hexagonal AlCu3 (P63/mmc) by r2SCAN -> lattice constant a 5.161 Å, lattice constant c 4.183 Å, density 7.489 g/cm³, mean distance to the nearest neighbour 2.565 Å, mean distance from Al to its 12 nearest neighbours 2.577 Å
orthorhombic molybdenum diarsenide (Cmc21) by r2SCAN -> lattice constant a 3.274 Å, lattice constant b 11.76 Å, lattice constant c 5.321 Å, density 7.966 g/cm³, mean distance to the nearest neighbour 2.464 Å, shortest distance between two atoms 2.402 Å
NiSeO4 (Cmcm), Te substituting for Se, 1 in 6 by r2SCAN -> lattice constant a 5.466 Å, lattice constant b 8.204 Å, lattice constant c 6.295 Å, mean distance from the doped site to its 4 nearest neighbours 1.827 Å, change in volume per atom 1.519 %
triclinic RbBr4 (P1) by r2SCAN -> lattice constant a 5.735 Å, lattice constant b 7.415 Å, lattice constant c 9.292 Å
hexagonal SnTi4C2Se (P-6m2), Mo_Ti (site 1 of 2), 1 in 16 by r2SCAN -> lattice constant a 3.223 Å, lattice constant c 12.63 Å, mean distance from the doped site to its 3 nearest neighbours 2.158 Å, change in volume per atom 0.192 %
monoclinic ordered Sr0.5Ca0.5UO4 (P2/m) by PBEsol -> lattice constant a 6.449 Å, lattice constant b 3.861 Å, lattice constant c 6.693 Å
monoclinic ordered W0.5Mo0.5Se0.5Te1.5 (Pm), Bi_Te (site 3 of 6), 16.7% Bi by r2SCAN+D3(BJ) -> lattice constant a 6.210 Å, lattice constant b 3.377 Å, lattice constant c 14.32 Å, mean distance from the doped site to its 3 nearest neighbours 2.883 Å, change in volume per atom -0.248 %
tetragonal Sn3AuSb2 (I4/mmm) by r2SCAN -> lattice constant a 4.231 Å, lattice constant c 18.01 Å
cubic AlCo2Ta (Fm-3m), Pd_Co, 1 in 16 by r2SCAN -> lattice constant a 5.954 Å, mean distance from the doped site to its 8 nearest neighbours 2.640 Å, change in volume per atom 1.666 %
Pb6S5 (C2/m) by r2SCAN -> lattice constant a 7.186 Å, lattice constant b 12.46 Å, lattice constant c 7.238 Å
monoclinic Ti3LaBa2O9 (P2/m), Hf_Ti (site 2 of 2), 1 in 6 by r2SCAN -> lattice constant a 5.672 Å, lattice constant b 3.999 Å, lattice constant c 8.958 Å, mean distance from the doped site to its 6 nearest neighbours 2.061 Å, change in volume per atom 2.439 %
ordered In0.75Ga0.25Se0.75S0.25, Zn_Ga in a sheet, 1 in 4 by r2SCAN -> lattice constant a 3.946 Å, lattice constant b 6.832 Å, height between the outermost atoms 5.238 Å, mean distance from the doped site to its 4 nearest neighbours 2.517 Å, change in area per atom 0.902 %
orthorhombic Al2PdPtBa (Cmme) by r2SCAN -> lattice constant a 6.372 Å, lattice constant b 6.374 Å, lattice constant c 10.39 Å, density 7.755 g/cm³, mean distance to the nearest neighbour 2.740 Å, shortest distance between two atoms 2.552 Å
orthorhombic lanthanum yttrium oxide (Pnma), Lu_La, 12.5% Lu by HSE06 -> lattice constant a 6.044 Å, lattice constant b 8.512 Å, lattice constant c 5.833 Å, mean distance from the doped site to its 6 nearest neighbours 2.385 Å, change in volume per atom -1.147 %
B2 PdMn (Pm-3m), Ag_Mn, 6.25% Ag by r2SCAN (remark: not the ground state) -> lattice constant a 3.115 Å, mean distance from the doped site to its 8 nearest neighbours 2.761 Å, change in volume per atom 0.483 %
CoFe4Si, (101) thin film, about 11 Å thick (on the ordered crystal's own axes) by PBEsol -> lattice constant a 2.794 Å, lattice constant b 8.711 Å, mean distance to the nearest neighbour 2.374 Å, height between the outermost atoms 9.600 Å
tetragonal barium titanate (P4mm) by PBEsol -> lattice constant a 3.959 Å, lattice constant c 4.037 Å [experiment: a = 3.99 Å]
MnCo2Al (Fm-3m), Au substituting for Co, 1 in 16 by PBEsol -> lattice constant a 5.676 Å, mean distance from the doped site to its 8 nearest neighbours 2.555 Å, change in volume per atom 2.733 %
monoclinic Zr2BiNaO6 (C2/m) by HSE06 -> lattice constant a 11.21 Å, lattice constant b 5.741 Å, lattice constant c 5.663 Å
CoNbGe2 (P4/nmm) by r2SCAN -> lattice constant a 3.685 Å, lattice constant c 8.654 Å, density 8.397 g/cm³, mean distance to the nearest neighbour 2.500 Å, shortest distance between two atoms 2.330 Å
ZrFe4Al8 (I4/mmm) by PBEsol -> lattice constant a 8.510 Å, lattice constant c 4.932 Å [experiment: a = 8.631, c = 5.015 Å]
orthorhombic Ni16La7 (Fmm2), Pd_Ni (6-fold site), 1 in 32 by r2SCAN -> lattice constant a 10.28 Å, lattice constant b 10.32 Å, lattice constant c 14.43 Å, mean distance from the doped site to its 6 nearest neighbours 2.597 Å, change in volume per atom 0.827 %
V4AuC2S (P-6m2) by r2SCAN -> lattice constant a 3.042 Å, lattice constant c 11.79 Å
hexagonal Mo2ZrN3 (P63/mcm), B_N, 16.7% B by r2SCAN -> lattice constant a 5.130 Å, lattice constant c 5.790 Å, mean distance from the doped site to its 6 nearest neighbours 2.247 Å, change in volume per atom 2.866 %
Ta2MoSi2C5 (P3m1), Al substituting for Si (site 1 of 2), 1 in 8 by r2SCAN -> lattice constant a 3.236 Å, lattice constant c 13.69 Å, mean distance from the doped site to its 4 nearest neighbours 2.035 Å, change in volume per atom 0.588 %
Si (Ia-3), Mg substituting for Si, 1 in 64 by r2SCAN -> lattice constant a 6.656 Å, mean distance from the doped site to its 4 nearest neighbours 2.621 Å, change in volume per atom 0.408 %
trigonal Ti2ZrN3 (P-3m1), C_N (site 2 of 4), 1 in 24 by r2SCAN -> lattice constant a 3.084 Å, lattice constant c 15.12 Å, mean distance from the doped site to its 6 nearest neighbours 2.127 Å, change in volume per atom 0.294 %
cubic barium zirconate (Pm-3m), Zn_Zr, 1 in 8 by r2SCAN -> lattice constant a 4.193 Å, mean distance from the doped site to its 6 nearest neighbours 2.104 Å, change in volume per atom -0.955 %
tetragonal CoTa2 (I4/mcm), Cr_Co, 1 in 8 by r2SCAN -> lattice constant a 6.082 Å, lattice constant c 5.005 Å, mean distance from the doped site to its 10 nearest neighbours 2.602 Å, change in volume per atom 0.903 %
tetragonal CdCu2GeTe4 (I-42m), Sn_Te, 1 in 16 by r2SCAN -> lattice constant a 6.172 Å, lattice constant c 12.03 Å, mean distance from the doped site to its 4 nearest neighbours 2.672 Å, change in volume per atom -0.197 %
trigonal Cu4NiCo7 (P3m1), Pd_Co (site 4 of 7), 14.3% Pd by r2SCAN -> lattice constant a 2.524 Å, lattice constant c 24.75 Å, mean distance from the doped site to its 12 nearest neighbours 2.594 Å, change in volume per atom 4.349 %
rhombohedral Sr2RbO6I (R-3), Te_I, 1 in 4 by r2SCAN -> lattice constant a 6.310 Å, lattice constant c 14.48 Å, mean distance from the doped site to its 6 nearest neighbours 1.922 Å, change in volume per atom 0.725 %